CuAg2Al3S6 in C2 by TM -> energy of mixing from CuAlS2 and AgAlS2 in the P-4m2 structure 15.87 meV/atom
Ba2MgCdZn2Se6 in C2/m, (010) biaxial strain, ε = +1.6% by DD-RSH-CAM -> calculated band gap 3.24 eV
SrCu2Se2 in I4/mmm by r2SCAN -> lowest optical phonon at the zone centre (negative if imaginary) 71.44 cm⁻¹
Lu6As2PSb3 in C2/m by HSE06 -> calculated band gap 0.00 eV
MoPtNi2 in I-4m2 by HSE06 -> density of states within about 0.2 eV of the Fermi level 0.552 states/eV per atom, mean Fermi velocity 4.117 10⁵ m/s, shear modulus (Hill average) 104.5 GPa, Young's modulus (Hill average) 278.2 GPa, elastic constant C11 349.0 GPa, elastic constant C12 246.2 GPa
MnPt2Ni9 in P-3m1 by PET-OMat-S (machine-learned potential) -> transverse speed of sound in a polycrystal 2.786 km/s, elastic Debye temperature 406.3 K
ScRhZn4 in F-43m by SevenNet-0 (machine-learned potential) -> shear modulus (Hill average) 13.55 GPa, Young's modulus (Hill average) 38.87 GPa, elastic constant C11 111.1 GPa, elastic constant C12 92.41 GPa, elastic constant C44 17.37 GPa, Poisson's ratio (Hill average) 0.434
TiTe3 in P21/m, external pressure of 8 GPa by LDA (remark: without LO-TO splitting) -> highest zone-center phonon 286 cm⁻¹
ZnCdTi4O10 in Amm2 by GFN1-xTB (tight binding) -> electron effective mass 1.00 electron masses
AsSCl in P63mc by GAM -> electron effective mass 0.48 electron masses
In2SiS in R-3m by LDA (remark: doubtful: it includes the strain energy of another functional's geometry) -> formation energy -0.10 eV per atom
BaB2ZrO6 in R-3 by r2SCAN (remark: without LO-TO splitting) -> highest zone-center phonon 1254 cm⁻¹